r2SCAN gives Mg₁₁Pd₄In₉ (Cmmm, #65) an energy of formation of -0.35 eV per atom.

r2SCAN gives Cu2MgO4 (Cmcm) an energy of formation of -1.22 eV per atom.

r2SCAN predicts that Y₆Rh₅Pt (Cmmm, #65) has an energy of formation of -0.94 eV per atom.

r2SCAN gives NiAuSn₂ (Pmmn, #59) an energy of formation of -0.12 eV per atom.